- Cu5O6 [C2/m], (100) surface: r²SCAN+U+rVV10 surface energy 0.39 J/m2
- monoclinic PdPtSb2Se2 [P21, No. 4], (100) surface: r²SCAN+rVV10 surface energy 0.50 J/m2
- rhombohedral Th2SiC [R-3m, No. 166], (01-15) surface: r²SCAN+rVV10 surface energy 1.26 J/m2
- hexagonal YZrRe3Os [P-6m2, No. 187], (10-12) surface: DFT (r2SCAN) surface energy 2.62 J/m2